{"compound": "Ba3CF7O3Sc", "space_group": "Cmcm", "system": "F vacancy, Wyckoff site 16h, x = 0.12, y = 0.24, z = 0.5", "method": "HSE06", "transition level above valence band (+1/0) [eV]": 5.90, "transition level below conduction band (+1/0) [eV]": 1.25, "transition level above valence band (0/-1) [eV]": 6.61, "transition level below conduction band (0/-1) [eV]": 0.54}
{"compound": "GaInO6Zn3", "space_group": "R3m", "system": "In vacancy", "method": "r2SCAN with HSE06 band edges", "remark": "further charges may be stable", "unpaired electrons (charge +2)": 1, "unpaired electrons (charge +1)": 2, "unpaired electrons (charge -1)": 2, "unpaired electrons (charge -2)": 1, "unpaired electrons (charge -3)": 0.00}
{"compound": "BaF6Ge2", "space_group": "C2/c", "system": "(110) surface, F-terminated, with Ba beneath, from the bulk band edges", "method": "r²SCAN", "electron affinity [eV]": 1.08}
{"compound": "BrH2U", "space_group": "R-3m", "method": "r2SCAN+rVV10", "exfoliation energy [meV/Å²]": 15.6, "exfoliation energy [meV/atom]": 25, "layer ionisation energy [eV]": 4.15}